Pb2ScOsO6 in R3
functional: DFT (r2SCAN)
magnetic moment: 0.0 μB/atom

Sc2TiS4 in Fd-3m
functional: DFT (r2SCAN)
magnetic moment: 0.0 μB/atom

GdV in Cmcm
functional: DFT (r2SCAN)
magnetic moment: 4.0 μB/atom

InGe in P2_1/m
functional: DFT (r2SCAN)
magnetic moment: 0.0 μB/atom